compound	space group	case	method	volume per atom [A^3/atom]
Sn2GeSi	I-42d	-	DFT (LDA)	26.5
As2SSe2	R-3m	+1.5% biaxial strain in the (0001) plane	r2SCAN+D3(BJ)	22.4
Ga5N3As2	R3m, #160	at 5 GPa	DFT (r2SCAN)	14.8
rubidium dibromoiodide (RbIBr2)	R-3m, #166	-	PET-MAD-S 1.6 (machine-learned potential)	38.2
Pb4SSe2Te	R3m	at 4 GPa	SevenNet-0 (machine-learned potential)	28.3
Mg-Rh-Al-In compound Mg2RhAl2In	C2/m, #12	-	DFT-PBEsol	17.9
MgPt3O6	Cmmm	-	PET-OMAD-S (machine-learned potential)	11.1
VCo2Al	Fm-3m	-	PET-OMat-S (machine-learned potential)	11.9
CaZrN2	P4/nmm	-	PET-MAD-S 1.6 (machine-learned potential)	16.0
cesium rubidium calcium antimonide (CsRbCa2Sb2)	P4mm, #99	-	hybrid DFT (HSE06)	42.7
MoSiGe	P3212, #153	-	BEEF-vdW	14.4
strontium telluride (Sr4Te3)	R-3m, #166	+2% uniaxial strain along [11-20]	r2SCAN+rVV10+SOC	41.1
magnesium zinc selenide (MgZnSe2)	P-4m2, #115	+2.25% biaxial strain in the (001) plane	DFT (r2SCAN)	24.8
AgIn2SbTe2	I-4m2, #119	-	TM	33.6
Mo-Rh compound MoRh	P21/m, #11	-	r2SCAN+SOC	14.5
strontium magnesium gold silicide (SrMgAu2Si2)	P-3m1, #164	-	DFT (LDA)	19.4